DFT results

PBE run on Mn2Sn2Y3 in #57 finished: net magnetic moment μ = 0.7 μB per atom